Crystal, Case, Method, Remark, net Nb deposition per ALD cycle at 200 °C [atoms/nm²], net Si deposition per ALD cycle at 200 °C [atoms/nm²], net Nb deposition per ALD cycle at 300 °C [atoms/nm²], net Si deposition per ALD cycle at 300 °C [atoms/nm²]
"NbSi₂ thermal ALD (substrate: Si-terminated NbSi₂(10-12), first pulse: Nb(N(CH₃)₂)5, second pulse: SiH₃CH₃)", "doses: 10 Pa for 2 s then 100 Pa for 10 s, with 5 s purges", a mean-field microkinetic model on rev-vdW-DF2 (worse than guessing on published processes), "this model missed its lab check; growth from the precursor alone may be false; the model has no sink for the precursor's carbon, so any that stays limits growth; saturation is unsure, as dense layers rebuild the surface; no growth of NbSi2, with solid C favoured; that may be false, as this functional puts deposition too far uphill; not yet steady", 0.00, 0.022, 0.00, 0.00